First-principles data

* orthorhombic ScAlN2(010) [wurtzite (10-10)]/trigonal HfSe2(0001) interface: r²SCAN+rVV10 interface separation energy 0.731 J m-2, smallest cross-interface atomic separation 2.99 Å, interface dipole potential -1.37 eV
* tetragonal Ba2OTe(001)/hexagonal CdSe(10-10) interface: r²SCAN+rVV10 interface separation energy 0.430 J m-2, smallest cross-interface atomic separation 2.87 Å, interface dipole potential -1.49 eV